Computed values

At the harmonic transition-state theory on r2SCAN+rVV10//rev-vdW-DF2 level, the reaction Cu(Me-amd)* → Cu(CH3NC(CH3)NCH2)* + H* on Al-terminated θ-CuAl2(001) precovered with 6.2 C2H5 per nm² (1.46 nm² cell, Me-amd: N,N'-dimethylacetamidinate) (remark: the same calculation in rev-vdW-DF2 missed its lab check on clean surfaces' barriers; the surface itself rearranges; the layer rearranges into a higher form than its reference, and a lower one may exist; the layer has a lower arrangement that the search missed; may be too fast, as any rise to the separated fragments isn't counted) shows a log10 of the forward rate constant in s⁻¹ (200 °C) of -2.4, a log10 of the forward rate constant in s⁻¹ (300 °C) of 0.2 and a log10 of the forward rate constant in s⁻¹ (400 °C) of 2.1.
According to harmonic transition-state theory on r2SCAN+rVV10//rev-vdW-DF2, the dissociation of CH3C(CH2)(CH3)N* into CH3C(CH2)CH3* and N* on the Si-terminated Mo3Si(110) surface precovered with 14.8 Si atoms/nm² (1.35 nm² cell) (remark: the same calculation in rev-vdW-DF2 missed its lab check on clean surfaces' barriers; the surface itself rearranges; an adsorbed state may be short-lived; the layer has a lower arrangement that the search missed; the layer rearranges into a lower form than its reference; the barrier may be too low, as DFT didn't follow the whole path) has a log10 of the forward rate constant in s⁻¹ (200 °C) of 6.7, a log10 of the forward rate constant in s⁻¹ (300 °C) of 8.1 and a log10 of the forward rate constant in s⁻¹ (400 °C) of 9.1.